## BaSrIrNiO$_{6}$ in F-43m, cubic
MACE-MPA-0 (machine-learned potential) results
remark: doubtful: the cell and its end members may not have kept one structure
energy of mixing from Ba2IrNiO6 and Sr2IrNiO6 in the Fm-3m structure: 4.979 meV/atom